Computed values

DFT-r2SCAN run on amorphous indium-zinc oxide (2:1 In:Zn), O vacancy with one H 2.7 Å away (charge 0; as H on metal; the missing O was bonded to 3 In; the metals nearest to the vacant site are In at 1.7 Å, Zn at 2.4 Å, In at 2.5 Å, Zn at 2.5 Å and Zn at 3.2 Å) (remark: not checked against measurements; a learned potential made the glass; the structure isn't a minimum in HSE06; it may ionize in a larger cell; this form is never the stable one in HSE06) finished: root-mean-square width of the entire electron spin resonance spectrum arising from indium, gallium and hydrogen hyperfine interactions = 346.0 mT, standard deviation σ of the entire In, Ga and H hyperfine pattern in ESR after removing the nucleus with the largest contribution = 16.2 mT, effective fraction of the ~170-atom cell over which the spin is delocalised (participation ratio) = 0.040